Simulation summary

Within r2SCAN, AuBe5-type Cu₅Zr is found to have an incompressibility of 156 GPa.
tetragonal MgSbY (#139) was studied in r2SCAN+rVV10, where its incompressibility equals 67 GPa.
triclinic BaO₁₆V₈ (#2) was studied in r2SCAN+U, where its incompressibility equals 143 GPa.
Within r2SCAN, tetragonal AgCd₈Mg₂ (#123) is found to have an incompressibility of 55 GPa.
Within r2SCAN, orthorhombic KPSr (#62) is found to have an incompressibility of 27 GPa.
tetragonal CuFe₃Pd₄ (#123) was studied in r2SCAN, where its incompressibility equals 179 GPa.
triclinic CaLiO₉P₃ (#2) was studied in r2SCAN+rVV10, where its incompressibility equals 60 GPa.
Within r2SCAN, cubic Cu₄Se₄Zr (#215) is found to have an incompressibility of 69 GPa.